First-principles data

When AgAlO₂ (#33) (+0.5% equibiaxial strain in (001)) is calculated with PBEsol, the lowest photon energy hν with α ≥ 10 μm⁻¹ is 3.575 eV, the reflectance R at λ = 589 nm is 13.58 %, the 589 nm refractive index is 2.150, the absorption index k at 589 nm is 0.168, the 193 nm refractive index is 2.090 and the absorption index k at 193 nm is 0.885.
We ran GW (G0W0@PBEsol) on Sc2VAsO8 (Amm2) (+2.25% biaxial strain in the (001) plane, other dimensions held) and found that its lowest photon energy hν with α ≥ 10 μm⁻¹ is 6.036 eV, its reflectance R at λ = 589 nm is 9.318 %, its 589 nm refractive index is 1.879, its absorption index k at 589 nm is 0.000, its 193 nm refractive index is 2.610 and its absorption index k at 193 nm is 0.566.
We ran PBEsol on Li₆Ba₄TaNbN₈ (#5) and found that its lowest photon energy hν with α ≥ 10 μm⁻¹ is 2.825 eV, its reflectance R at λ = 589 nm is 23.17 %, its 589 nm refractive index is 2.856, its absorption index k at 589 nm is 0.000, its 193 nm refractive index is 1.913 and its absorption index k at 193 nm is 1.811.
We ran PBEsol on orthorhombic perovskite YScO₃ (-3% axial strain in the [001] direction) and found that its lowest photon energy hν with α ≥ 10 μm⁻¹ is 4.855 eV, its reflectance R at λ = 589 nm is 15.19 %, its 589 nm refractive index is 2.277, its absorption index k at 589 nm is 0.000, its 193 nm refractive index is 2.534 and its absorption index k at 193 nm is 1.247.
When Cu2ZnSnS4 (I-4) is measured, the refractive index is 2.715 (at 400 nm, 300 K, spectroscopic ellipsometry). When wurtzite-stannite Cu₂ZnSnS₄ is calculated with PBEsol, the lowest photon energy hν with α ≥ 10 μm⁻¹ is 1.579 eV, the reflectance R at λ = 589 nm is 27.69 %, the 589 nm refractive index is 3.067, the absorption index k at 589 nm is 0.653, the 193 nm refractive index is 2.309 and the absorption index k at 193 nm is 1.935.
When BaPb₂O₃ (#15) (at 2 GPa) is calculated with MS1, the lowest photon energy hν with α ≥ 10 μm⁻¹ is 2.539 eV, the reflectance R at λ = 589 nm is 23.38 %, the 589 nm refractive index is 2.867, the absorption index k at 589 nm is 0.109, the 193 nm refractive index is 1.547 and the absorption index k at 193 nm is 1.431.
When HfSn4S4Se6 (P3m1) (+2% biaxial strain in the (0001) plane) is calculated with optPBE-vdW, the lowest photon energy hν with α ≥ 10 μm⁻¹ is 1.583 eV, the reflectance R at λ = 589 nm is 35.10 %, the 589 nm refractive index is 3.621, the absorption index k at 589 nm is 0.982, the 193 nm refractive index is 1.260 and the absorption index k at 193 nm is 2.296.
When PtS₂O₈ (#12) is calculated with r²SCAN+rVV10, the lowest photon energy hν with α ≥ 10 μm⁻¹ is 2.798 eV, the reflectance R at λ = 589 nm is 15.45 %, the 589 nm refractive index is 2.295, the absorption index k at 589 nm is 0.000, the 193 nm refractive index is 1.546 and the absorption index k at 193 nm is 0.150.
When Cu₂ZnSiTe₄ (#1) is calculated with PBEsol, the lowest photon energy hν with α ≥ 10 μm⁻¹ is 1.223 eV, the reflectance R at λ = 589 nm is 36.53 %, the 589 nm refractive index is 3.769, the absorption index k at 589 nm is 1.004, the 193 nm refractive index is 1.500 and the absorption index k at 193 nm is 2.273.
We ran Hartree-Fock on Cu₂HgGeS₄ (#31) (at 12 GPa) and found that its lowest photon energy hν with α ≥ 10 μm⁻¹ is 8.778 eV, its reflectance R at λ = 589 nm is 11.88 %, its 589 nm refractive index is 2.052, its absorption index k at 589 nm is 0.000, its 193 nm refractive index is 2.257 and its absorption index k at 193 nm is 0.000.
When Ag₂CdSnTe₄ (#121) (-1% axial strain in the [001] direction) is calculated with r2SCAN, the lowest photon energy hν with α ≥ 10 μm⁻¹ is 1.155 eV, the reflectance R at λ = 589 nm is 25.28 %, the 589 nm refractive index is 2.827, the absorption index k at 589 nm is 0.699, the 193 nm refractive index is 1.507 and the absorption index k at 193 nm is 2.102.
When As₄SnS₈ (#216) (at 4.5 GPa) is calculated with DD-r²SCANH, the lowest photon energy hν with α ≥ 10 μm⁻¹ is 2.171 eV, the reflectance R at λ = 589 nm is 38.86 %, the 589 nm refractive index is 4.286, the absorption index k at 589 nm is 0.309, the 193 nm refractive index is 1.511 and the absorption index k at 193 nm is 2.255.